{"formula": "trivalent Si center back-bonded to two Si atoms and one O atom near the Si(001)/HfO2 interface", "case": "0.6 Å into the Si from interface 2, the lower (001) face of Si against HfO2, total charge 0, reaction: Si• + H2O → Si-OH + H", "xc": "HISS", "remark": "one path at one site in one model; the released atom ends up bonded, not free; an end point may not be fully relaxed; more than one step, with one saddle converged; not checked against measurements", "apparent reaction barrier measured from the isolated neutral dangling bond and gaseous H2O [eV]": 0.81}
{"formula": "model-3 Si dangling bond (back-bonds: 2 Si, 1 O) near SiO2 on Si(001)", "case": "0.7 Å into the Si from interface 2, total charge 0, reaction: Si• + H2O → Si-OH + H", "xc": "r²SCAN+rVV10", "remark": "one path at one site in one model; the bonds that change differ from those named; the released atom ends up bonded, not free; only one step of a longer route, starting from an intermediate; not checked against measurements", "apparent reaction barrier measured from the isolated neutral dangling bond and gaseous H2O [eV]": 0.57}